intermetallic La₄RhIn₁₂ (space group Im-3m) by r²SCAN => colour CIELAB (L*) 84, colour CIELAB (a*) -1, colour CIELAB (b*) 3, colour CIELAB (C*) 3